Formula & Symmetry & System & Functional & Remark & Result \\
\hline
α-Sr2CuB2O6 & - & neutral Cu_Sr, 44-atom simulation cell, with respect to the elemental phases & PBEsol & doubtful & formation enthalpy 7.04 eV \\
Ta2Ge & I4/mcm & (101) surface, 4.0 Å film & PBEsol & - & WF 4.35 eV \\